DFT results

r2SCAN+rVV10 predicts that amorphous Ge34Se66 (remark: a learned potential made the glass) has a density of 4.195 g/cm³, a Young's modulus of 16.2 GPa, a mean coordination of 2.67 and a formation energy of -0.193 eV/atom.
r²SCAN predicts that Hf₉.₇Zr₉.₇Ta₉.₁Lu₃.₉O₆₇.₅ glass (remark: a learned potential made the glass) has a static dielectric constant of 19.4.
r2SCAN with HSE06's shift gives germanium-antimony-tellurium-sulfur glass (36 at.% Ge, 17 at.% Sb, 32 at.% Te and 15 at.% S) (remark: a learned potential made the glass) a refractive index at 1550 nm of 4.670.
r2SCAN with HSE06's shift gives Zn₃₃.₉Hf₁₀.₇O₅₅.₄ glass (remark: a learned potential made the glass) a refractive index at 633 nm of 2.005.
r2SCAN+rVV10 gives amorphous Si90Zr10 oxynitride with 76% N (remark: a learned potential made the glass) a density of 3.262 g/cm³, a Young's modulus of 202 GPa, a mean coordination of the cations of 4.20, a mean bond length of 1.785 Å and a formation energy of -1.52 eV/atom.
r2SCAN with HSE06's shift gives amorphous Zr63Sr37 oxide (remark: a learned potential made the glass) a theoretical Tauc gap of 5.22 eV and a refractive index at 633 nm of 1.999.
r²SCAN predicts that Hf₂₉.₃Sr₆O₆₄.₇ glass (remark: a learned potential made the glass) has a static dielectric constant of 18.6.
r2SCAN+rVV10 gives germanium-tellurium-selenium glass (48 at.% Ge, 13 at.% Te and 39 at.% Se) (remark: a learned potential made the glass) a density of 4.922 g/cm³, a Young's modulus of 27.8 GPa, a mean coordination of 2.97, a mean bond length of 2.538 Å and a formation energy of -0.0776 eV/atom.
r2SCAN with HSE06's shift predicts that amorphous In59Si22Sn19 oxide (remark: a learned potential made the glass) has a refractive index at 633 nm of 1.972.
r2SCAN+rVV10 predicts that Al₂₅.₆Hf₁₂O₆₂.₄ glass (remark: a learned potential made the glass) has a density of 5.655 g/cm³, a Young's modulus of 158 GPa, a mean coordination of the cations of 5.18, a mean bond length of 1.925 Å and a formation energy of -3.39 eV/atom.
r2SCAN+rVV10 gives Hf₃₄.₄Sr₄.₇O₃₆N₂₅ glass (remark: a learned potential made the glass) a density of 9.253 g/cm³, a Young's modulus of 150 GPa, a mean coordination of the cations of 6.03, a mean bond length of 2.199 Å and a formation energy of -2.85 eV/atom.
r2SCAN with HSE06's shift predicts that amorphous In51Ge26Si23 oxide (remark: a learned potential made the glass) has a refractive index at 633 nm of 1.849.
HSE06 predicts that amorphous 60MgO–40SiO<sub>2</sub> (mol%) (remark: a learned potential made the glass) has a theoretical gap with tail states of 5.22 eV.
r2SCAN with HSE06's shift gives amorphous Si78Al22 oxynitride with 43% N (remark: a learned potential made the glass) a theoretical Tauc gap of 5.44 eV and a refractive index at 633 nm of 1.757.
r2SCAN with HSE06's shift gives Al₃₀.₈Si₅.₄Zr₂.₃O₆₁.₅ glass (remark: a learned potential made the glass) a theoretical Tauc gap of 5.63 eV and a refractive index at 633 nm of 1.688.
r2SCAN+rVV10 predicts that amorphous Bi53Nb38Ti9 oxide (remark: a learned potential made the glass) has a density of 6.799 g/cm³, a Young's modulus of 59.9 GPa, a mean coordination of the cations of 5.62, a mean bond length of 2.156 Å and a formation energy of -2.23 eV/atom.
a learned potential gives Al₁₉.₂Si₁₄.₆La₄.₆O₅₅.₅N₆.₂ glass a density of 3.245 g/cm³, a number density of 76.98 atoms/nm³ and a mean coordination of the cations of 4.525.
r2SCAN+rVV10 predicts that amorphous Sn61In39 oxide (remark: a learned potential made the glass) has a density of 6.764 g/cm³, a Young's modulus of 122 GPa, a mean coordination of the cations of 5.83, a mean bond length of 2.102 Å and a formation energy of -1.77 eV/atom.
r2SCAN+rVV10 predicts that amorphous Si66Ca34 oxide (remark: a learned potential made the glass) has a density of 2.666 g/cm³, a Young's modulus of 68.6 GPa, a mean coordination of the cations of 4.63, a mean bond length of 1.950 Å and a formation energy of -3.13 eV/atom.
r2SCAN with HSE06's shift gives In₂₉.₆Mg₆.₉Sn₄.₁O₅₉.₄ glass (remark: a learned potential made the glass) a refractive index at 633 nm of 2.084.
r2SCAN with HSE06's shift predicts that amorphous Ge20Te80 (remark: a learned potential made the glass) has a refractive index at 1550 nm of 4.335.
r2SCAN+rVV10 gives Al₂₇.₇Nb₈.₈O₆₃.₅ glass (remark: a learned potential made the glass) a density of 3.774 g/cm³, a Young's modulus of 138 GPa, a mean coordination of the cations of 4.96, a mean bond length of 1.863 Å and a formation energy of -3.10 eV/atom.
r2SCAN with HSE06's shift predicts that germanium-tellurium-sulfur glass (14 at.% Ge, 62 at.% Te and 24 at.% S) (remark: a learned potential made the glass) has a refractive index at 1550 nm of 4.047.
r2SCAN+rVV10 gives Ta₁₈.₈Al₈.₄Y₅.₂O₆₇.₅ glass (remark: a learned potential made the glass) a density of 6.629 g/cm³, a Young's modulus of 102 GPa, a mean coordination of the cations of 5.63, a mean bond length of 2.008 Å and a formation energy of -3.20 eV/atom.
r²SCAN gives amorphous Si93Y7 oxynitride with 27% N (remark: a learned potential made the glass) a formation energy of -2.369 eV/atom.
r2SCAN+rVV10 gives amorphous Ta53Ti25Sr22 oxide (remark: a learned potential made the glass) a density of 6.380 g/cm³, a Young's modulus of 84.9 GPa, a mean coordination of the cations of 6.08, a mean bond length of 2.135 Å and a formation energy of -3.20 eV/atom.
a learned potential gives germanium-silicon-selenium glass (24 at.% Ge, 16 at.% Si and 60 at.% Se) a density of 3.884 g/cm³, a number density of 33.75 atoms/nm³ and a mean coordination of 2.782.
r2SCAN+rVV10 gives amorphous Al42Sr34Ti16Hf8 oxide (remark: a learned potential made the glass) a density of 4.205 g/cm³, a Young's modulus of 81.6 GPa, a mean coordination of the cations of 5.35, a mean bond length of 2.174 Å and a formation energy of -3.34 eV/atom.
r²SCAN gives Si₁₀.₉Ga₁₀.₅Sn₇.₆In₇.₃O₆₃.₇ glass (remark: a learned potential made the glass) a static dielectric constant of 10.0.
r²SCAN predicts that Al₁₃.₆Hf₁₂.₉Zr₁₀.₃O₅₅.₆N₇.₆ glass (remark: a learned potential made the glass) has a static dielectric constant of 16.6.
r2SCAN+rVV10 predicts that antimony-tellurium glass (58 at.% Sb and 42 at.% Te) (remark: a learned potential made the glass) has a density of 6.025 g/cm³, a Young's modulus of 25.1 GPa, a mean coordination of 2.79, a mean bond length of 2.910 Å and a formation energy of 0.0462 eV/atom.
r2SCAN+rVV10 predicts that germanium-arsenic-tellurium glass (27 at.% Ge, 33 at.% As and 40 at.% Te) (remark: a learned potential made the glass) has a density of 5.246 g/cm³, a Young's modulus of 23.9 GPa, a mean coordination of 2.88, a mean bond length of 2.587 Å and a formation energy of 0.0803 eV/atom.